Compound	Case	Theory	Remark	Change in formation energy at +2% biaxial strain in the (001) plane (charge -1, Fermi level at the valence band top) [meV]
wurtzite gallium mononitride	$\mathrm{F_{N}}$–$\mathrm{Mg_{Ga}}$ complex, in its lowest form at each charge	hybrid DFT (HSE06)	a charge isn't stable at this strain; not checked against measurements	-294